Computed values

Compound, Space group, System, Method, Remark, Result
YIn₂GaN₄, "I4/mmm, no. 139", on the lattice of YSc2GaN4, PBEsol, -, average distance from each atom to its closest neighbor 2.148 Å; average In-site bond length (6 nearest neighbors) 2.274 Å
WMo₃S₂Se₆, "Cm, no. 8", "-4.5% biaxial strain in the (100) plane, other dimensions held", r2SCAN+D3(BJ), -, average distance from each atom to its closest neighbor 2.435 Å; smallest first-neighbour distance of sulfur 2.372 Å; longest S–neighbour distance in the first coordination sphere 2.379 Å
In₂GaAlP₄, "R3m, no. 160", on the lattice of In2GaAlAs4, PBEsol, -, average distance from each atom to its closest neighbor 2.504 Å; average P-site bond length (4 nearest neighbors) 2.550 Å
NiAl₇, "I4/mmm, no. 139", "+3.6% biaxial strain in the (001) plane, other dimensions held", PBEsol, -, average distance from each atom to its closest neighbor 2.747 Å; smallest first-neighbour distance of nickel 2.705 Å; longest Ni–neighbour distance in the first coordination sphere 2.872 Å
CrVO₄, "Pmn2₁, no. 31", on the lattice of CrNbO4, PBEsol, -, average distance from each atom to its closest neighbor 1.884 Å; average V-site bond length (6 nearest neighbors) 1.952 Å
Sr₃PbO, "Pm-3m, no. 221", on the lattice of Ba3PbO, PBEsol, -, average distance from each atom to its closest neighbor 2.938 Å; average Sr-site bond length (2 nearest neighbors) 2.714 Å
AgCoO₂, "R-3m, no. 166", +4.5% shear strain between [0001] and [11-20], PBEsol, -, average distance from each atom to its closest neighbor 1.948 Å; smallest first-neighbour distance of silver 2.117 Å; longest Ag–neighbour distance in the first coordination sphere 2.117 Å
Ni₃Fe, "Pmmn, no. 59", +1.5% shear strain between [100] and [001], PBEsol, -, average distance from each atom to its closest neighbor 2.440 Å; smallest first-neighbour distance of iron 2.444 Å; longest Fe–neighbour distance in the first coordination sphere 2.483 Å
Ag2CdMg, Pmm2, on the lattice of Ag2CdTl, PBE, -, average distance from each atom to its closest neighbor 3.012 Å; average Mg-site bond length (12 nearest neighbors) 3.130 Å
SrBi₂, "Cmcm, no. 63", on the lattice of CaBi2, r2SCAN, -, average distance from each atom to its closest neighbor 3.259 Å; average Sr-site bond length (12 nearest neighbors) 3.590 Å
In₂GaSe₄, -, "nanosheet, +3% biaxial strain in its plane", PBEsol, -, average distance from each atom to its closest neighbor 2.585 Å; z_max − z_min of the atomic positions 9.886 Å; smallest first-neighbour distance of gallium 2.443 Å; longest Ga–neighbour distance in the first coordination sphere 2.557 Å
ordered Mg₀.₅Zn₀.₅O, "Cm, no. 8", "+4.5% uniaxial strain along [001], other dimensions held", PBE, -, average distance from each atom to its closest neighbor 2.018 Å; smallest first-neighbour distance of zinc 2.026 Å; longest Zn–neighbour distance in the first coordination sphere 2.057 Å
Ta₄Ru₂C₃N₃, "P-62m, no. 189", "+3% biaxial strain in the (10-10) plane, other dimensions held", PBEsol, -, average distance from each atom to its closest neighbor 2.208 Å; smallest first-neighbour distance of nitrogen 2.189 Å; longest N–neighbour distance in the first coordination sphere 2.452 Å
rock-salt AgCl, Fm-3m, "+1.5% uniaxial strain along [110], other dimensions held", PBEsol, -, average distance from each atom to its closest neighbor 2.723 Å; smallest first-neighbour distance of chlorine 2.723 Å; longest Cl–neighbour distance in the first coordination sphere 2.743 Å
SnPbSSe, Pm, "-2.25% uniaxial strain along [010], other dimensions held", rev-vdW-DF2, -, average distance from each atom to its closest neighbor 2.730 Å; smallest first-neighbour distance of tin 2.586 Å; longest Sn–neighbour distance in the first coordination sphere 2.793 Å
MnTe, "P6₃/mmc, no. 194", "+3% biaxial strain in the (11-20) plane, other dimensions held", PBEsol, -, average distance from each atom to its closest neighbor 2.810 Å; smallest first-neighbour distance of manganese 2.810 Å
Hf₂Pt₂Se₃S₅, -, "nanosheet, +0.75% biaxial strain in its plane", PBEsol, -, average distance from each atom to its closest neighbor 2.477 Å; z_max − z_min of the atomic positions 3.128 Å; smallest first-neighbour distance of selenium 2.472 Å; longest Se–neighbour distance in the first coordination sphere 2.670 Å
Hf2TiCN2, Imm2, on the lattice of Hf2ZrCN2, r2SCAN, -, average distance from each atom to its closest neighbor 2.256 Å; average Ti-site bond length (6 nearest neighbors) 2.288 Å
Au₂O, "Pn-3m, no. 224", -, PBEsol, doubtful, average distance from each atom to its closest neighbor 2.027 Å; unit-cell parameter a 4.681 Å; average Au-site bond length (2 nearest neighbors) 2.027 Å
CuTi, Pm-3m, on the lattice of CuZr, PBEsol, -, average distance from each atom to its closest neighbor 2.790 Å; average Ti-site bond length (8 nearest neighbors) 2.790 Å
SnSi₃C₂Ge₂, "Pm, no. 6", +3% shear strain between [001] and [010], PBE, -, average distance from each atom to its closest neighbor 2.088 Å; smallest first-neighbour distance of tin 2.321 Å; longest Sn–neighbour distance in the first coordination sphere 2.321 Å
BiSb₃Te₆, "R3m, no. 160", "+2.4% uniaxial strain along [1-100], other dimensions held", PBE+D3(BJ), -, average distance from each atom to its closest neighbor 3.058 Å; smallest first-neighbour distance of bismuth 3.068 Å; longest Bi–neighbour distance in the first coordination sphere 3.263 Å
PdIr, R-3m, "+2.4% biaxial strain in the (0001) plane, other dimensions held", PBEsol, -, average distance from each atom to its closest neighbor 2.709 Å; smallest first-neighbour distance of palladium 2.753 Å; longest Pd–neighbour distance in the first coordination sphere 2.796 Å
Pb2FeNbO6, P4/mmm, "+1.6% uniaxial strain along [001], other dimensions held", PBEsol, -, average distance from each atom to its closest neighbor 2.110 Å; smallest first-neighbour distance of oxygen 1.976 Å; longest O–neighbour distance in the first coordination sphere 2.043 Å